Simulation summary

Calculations on rhombohedral intermetallic Mn2Fe2Co (R-3m) with PBEsol yield a lowest zone-centre optic mode frequency (negative when imaginary) of 106.0 cm-1.
With EAM (force field), we obtain for monoclinic intermetallic Fe2Pt2PdNi (Cm) a lowest zone-centre optic mode frequency (negative when imaginary) of 73.20 cm-1.
With r²SCAN, we obtain for WCoNi2 (I4/mmm) a lowest zone-centre optic mode frequency (negative when imaginary) of 164.1 cm-1.
Calculations on YScSn (P4/nmm) with SevenNet-0 (machine-learned potential) yield a lowest zone-centre optic mode frequency (negative when imaginary) of 57.94 cm-1.
Calculations on Ca3Zn2Ge4 (C2/m) with PET-OMAD-S (machine-learned potential) yield a lowest zone-centre optic mode frequency (negative when imaginary) of 42.67 cm-1.
With PBEsol, we obtain for tetragonal intermetallic CaMgAu2 (P4/mmm) a lowest zone-centre optic mode frequency (negative when imaginary) of 63.53 cm-1.
Calculations on rhombohedral yttrium hafnium phosphide (YHfP2) (R-3m) with PBEsol yield a lowest zone-centre optic mode frequency (negative when imaginary) of 128.9 cm-1.
With PBEsol, we obtain for monoclinic ordered Cd0.4Hg0.6S0.2Te0.8 (Cm) a lowest zone-centre optic mode frequency (negative when imaginary) of 19.70 cm-1.